First-principles data

Crystal; Case; Theory; Mean length of its Hf-O bonds to the surface before the kick [angstrom]; Mean length of its Hf-S bonds to the surface before the kick [angstrom]; Bader effective charge of the struck hafnium atom before momentum transfer [e]; Mean Bader charge on the bonded O neighbors before the kick [e]; Mean Bader charge on the bonded S neighbors before the kick [e]
reconstructed m-HfO2(001) (initially bare) with 2.8 O→S substitutions per nm²; recoil ejection of Hf from the surface, kick along the outward normal to Hf, 4 Hf-O and 2 Hf-S bonds to the surface, 1.16 Å below the highest atom, 1.06 nm² cell at 0 K; DFT-r2SCAN; 2.08; 2.74; 2.50; -1.28; -1.18